BHN(C(CH$_3$)(NCH$_3$))(CH$_3$) on Ru(10-15) by r2SCAN+rVV10//rev-vdW-DF2 (remark: the same calculation in rev-vdW-DF2 missed its lab check; a bond is so stretched that an adsorbate may be little more than its pieces) -> formation energy (against BH3(g), NH3(g), CH4(g) and H2(g)) 0.05 eV
H_i defect in amorphous In-Ga-Zn oxide, cation ratio In:Ga:Zn = 1:3:2, mean over sites, Fermi level at the conduction band minimum, against ½H2 by HSE06 hybrid DFT (remark: a learned potential made the glass; not checked against measurements; some of its traps are shallow in r2SCAN, and may ionise in a larger cell) -> formation energy (charge -1) 0.49 eV
Ti(CH$_3$)$_2$ adsorbed on the Al-terminated Al$_3$Ti(110) surface by RPBE//rev-vdW-DF2 (remark: the same calculation in rev-vdW-DF2 missed its lab check) -> formation energy (against Ti(s), CH4(g) and H2(g)) 1.22 eV
OOH adsorbed on Rh(111) by rev-vdW-DF2 (remark: this method missed its lab check; a bond is so stretched that an adsorbate may be little more than its pieces; some starts fell apart, so it may be short-lived) -> formation energy (against H2O(g) and H2(g)) 3.07 eV
SiHOC(CH$_3$)(CHC(CH$_3$)(O))(ads) on Ir(111) by rev-vdW-DF2 (remark: this method missed its lab check) -> formation energy (against CH4(g), H2O(g), SiH4(g) and H2(g)) 1.81 eV
Mo((CH3)3CN)2(N(CH3)2) adsorbed on Mo(321) by optB88-vdW//rev-vdW-DF2 (remark: the same calculation in rev-vdW-DF2 missed its lab check) -> formation energy (against Mo(s), CH4(g), NH3(g) and H2(g)) 3.01 eV
substitutional Cl on the O site in amorphous In-Zn-O (In:Zn = 5:1), at an O site originally bonded to In at 2.10 Å, In at 2.11 Å, In at 2.15 Å, Fermi level at the conduction band minimum, against ½Cl2 and ½O2 by HSE06 (relaxed in HSE06) (remark: a learned potential made the glass; not checked against measurements; one site in one model; may include the glass's own relaxation) -> formation energy (charge +1) 0.96 eV
water interstitial (H2O or 2 OH) in a-InGaZnO$_4$ (low density, 5.53 g cm⁻³), at a site beside a void where it rests at charge 0 as two hydroxyls, with O bonded to Ga at 1.87 Å, Zn at 1.94 Å, and O bonded to Zn at 2.02 Å, Zn at 2.02 Å, In at 2.42 Å, Fermi level at the conduction band minimum, against water vapour by HSE06 hybrid DFT (remark: a learned potential made the glass; not checked against measurements, and a related check on crystals missed; without dispersion; one site in one model) -> formation energy (charge 0) -1.09 eV
SiCl2CH3 adsorbed on Si-terminated IrSi(011) (axes b < a < c) by rev-vdW-DF2 (remark: this method missed its lab check) -> formation energy (against CH4(g), SiH4(g), HCl(g) and H2(g)) -3.08 eV
SiH3SiH2SiH2 adsorbed on Si-terminated CoSi2(111) precovered with 16.1 Si per nm², 1.12 nm² cell by rev-vdW-DF2 (remark: this method missed its lab check on clean surfaces) -> formation energy (against SiH4(g) and H2(g)) -0.87 eV
P atom adsorbed on the Si-terminated (112) surface of tetragonal MoSi$_2$ by r2SCAN+rVV10//rev-vdW-DF2 (remark: the same calculation in rev-vdW-DF2 missed its lab check; the surface itself rearranges) -> formation energy (against PH3(g) and H2(g)) -1.16 eV
Ir(acac)2 adsorbed on Al/Ir-terminated IrAl(110), acac: acetylacetonate by r2SCAN+rVV10//rev-vdW-DF2 (remark: the same calculation in rev-vdW-DF2 missed its lab check) -> formation energy (against Ir(s), CH4(g), H2O(g) and H2(g)) 10.72 eV